First-principles data

The (0001) surface of Ag3CuIn3 (P63/mmc, #194) (slab thickness = 11.2 Å) was studied in rev-vdW-DF2, where its electronic density of states near the Fermi level (within about 0.2 eV) equals 0.390 states/eV per atom.
Mn_Co (site 3 of 3) in Co5CuAl6 (Cmmm, #65) (10% Mn substitution) was studied in BLYP (remark: doubtful), where its total magnetization of the cell equals 0.047 μ_B.